- GeSiCSn (R3m, No. 160), neutral germanium self-interstitial, 28-atom cell: GGA-PBE density of states within about 0.4 eV of the Fermi level 0.119 states/eV per atom
- Bi2Al4O9 (Pbam, No. 55): r²SCAN+rVV10 computed widest gap near the Fermi level 3.135 eV, computed gap between filled and empty levels 3.135 eV
- Ge3Sb2Se2STe3 (Cm): GGA-PBEsol (remark: doubtful: the gap is so narrow that the bands may be crossed or inverted) computed band gap 0.0 eV
- GeSb2Se4 (R3m, No. 160), nanosheet, 1 layer: rev-vdW-DF2 (remark: doubtful) electron affinity 5.7 eV